First-principles data

formula & space group & system & theory & surface energy γ [J/m2] \\
\hline
Y2C3 & I-43d & (211) surface & DFT-r2SCAN & 1.21 \\
epsilon-Cu3Sb & Pmmn & (010) surface & DFT-PBEsol & 0.62 \\
CaMg7Cd8Te4Se12 & P1 & (210) surface & DFT-r2SCAN & 0.40 \\
AgZnInTe$_3$(010) slab & Cm & - & r2SCAN+rVV10 & 0.39 \\
Ce$_2$NiGa$_{10}$(114) slab & I4/mmm & - & DFT-r2SCAN & 0.91 \\
Mg$_{16}$Cd$_7$SnTe$_8$Se$_{16}$(13-1) slab & Pm & - & DFT-r2SCAN & 0.36 \\
HfZrO & P3m1 & (01-13) surface & DFT-r2SCAN & 1.68 \\
SrGd$_2$BeO$_5$(100) slab & Pnma & - & DFT-r2SCAN & 1.08 \\